First-principles data

As_Ga close to the Al₂O₃–GaAs(001) interface, GaAs As-terminated, interface 2 (lower, As-terminated GaAs (001) vs Al₂O₃), 5.2 Å into GaAs, site with 4 As bonds
functional: TASK
remark: one site in one model; shallow levels aren't counted
equilibrium trap charge state with the Fermi level at E_v of GaAs: 2 e
lowest-energy charge state with the Fermi level at the GaAs CBM: 0.00 e